Computed values

HSE06+SOC run on ZnVAsO6 (P-31c), electrons finished: Seebeck coefficient at 300 K (doping 1e+18 per cm³) = -547 μV/K, Seebeck coefficient at 300 K (doping 1e+19 per cm³) = -351 μV/K, Seebeck coefficient at 300 K (doping 1e+20 per cm³) = -172 μV/K, Seebeck coefficient at 300 K (doping 1e+21 per cm³) = -64 μV/K
r2SCAN+SOC run on AlNbO4 (C2/m), holes (remark: The holes are so heavy that they may hop rather than move in bands, which the calculation assumes) finished: Seebeck coefficient at 300 K (doping 1e+18 per cm³) = 722 μV/K, Seebeck coefficient at 300 K (doping 1e+19 per cm³) = 524 μV/K, Seebeck coefficient at 300 K (doping 1e+20 per cm³) = 326 μV/K, Seebeck coefficient at 300 K (doping 1e+21 per cm³) = 130 μV/K